{"formula": "LaPtGe", "sg": "I41md", "case": "compare: elements", "xc": "PBEsol", "PBEsol equilibrium volume [Å3/atom]": 22.42, "formation energy calculated with the PBEsol functional [eV/atom]": -1.089}
{"formula": "GdRhAs", "sg": "Pnma", "xc": "r²SCAN", "calculated density [g/cm³]": 9.87, "E_coh [eV/atom]": 5.28, "density of states at the Fermi energy [per eV per atom]": 0.64}